Crystal  Space group  System  Theory  Work function [eV]
monoclinic Cu6Zn5Ge  P2/m, #10  (001) surface plane, 12.7 Å thin film  r²SCAN  4.74